DFT results

The (001) surface plane of Ru₂Al₃ (I4/mmm) (7.1 Å thin film) was studied in DFT-PBEsol (remark: doubtful: the k-mesh, or the interpolation on it, may be too coarse), where its WF equals 3.40 eV.

Experimentally, undoped Ga2O3 (α, corundum, R-3c) has a band gap of 5.1 eV. The Cd_Ga defect in corundum-type gallium oxide (25% Cd-doped) was studied in DFT-PBE, where its theoretical maximum gap around the Fermi energy equals 2.004 eV and its theoretical gap between the highest occupied and lowest unoccupied levels equals 0.000 eV.

Within DFT-PBEsol, the (100) surface of Ru2NiSi6 (Immm) (5.8 Å film) (remark: doubtful: it includes the strain energy of another functional's geometry) is found to have an E_surf of 1.51 J m-2.

The (101̄0) surface plane of Hf₂ZrTa₃N₆ (P6̄2m) (13.7 Å thin film) was studied in DFT-PBE, where its WF equals 4.05 eV.